Computed values

BeHg6 (space group R-3, rhombohedral); DFT (r2SCAN); bulk modulus 36 GPa
Se2Te (space group C2/m, monoclinic); r2SCAN+rVV10; bulk modulus 29 GPa
LuScBr4Cl2 (space group C2/m); r2SCAN+rVV10; bulk modulus 21 GPa
Ge2N2O (space group P-62m, hexagonal); DFT (r2SCAN); bulk modulus 103 GPa
Dy2ZnTiO6 (space group Pm); DFT (r2SCAN); bulk modulus 135 GPa
AuPSr2 (space group Fm-3m, cubic); r2SCAN+rVV10; bulk modulus 52 GPa
ScIn2Ga3O9 (space group P63cm); DFT (r2SCAN); bulk modulus 190 GPa
Cd2O5Te (space group C2/c, monoclinic); DFT (r2SCAN); bulk modulus 126 GPa
LaHfTaO6 (space group Pna21); DFT (r2SCAN); bulk modulus 171 GPa
Cu2Ga2SeS3 (space group C2); DFT (r2SCAN); bulk modulus 81 GPa
nickel metasilicate (NiSiO3) (space group R-3, rhombohedral); r2SCAN+U; bulk modulus 242 GPa
TiO2-OI (space group Pbca); DFT (r2SCAN); bulk modulus 234 GPa; vs lab value: TiO2 (phase not stated): bulk modulus = 215 GPa
HfTaN2 (space group P4/mmm); DFT (r2SCAN); bulk modulus 315 GPa
AsSi4Sr3 (space group R-3m, rhombohedral); r2SCAN+rVV10; bulk modulus 54 GPa
hafnium sesquioxide (Hf2O3) (space group P-4m2, tetragonal); DFT (r2SCAN); bulk modulus 260 GPa
BiNa2Ni2O12V3 (space group I41/acd, tetragonal); r2SCAN+U; bulk modulus 109 GPa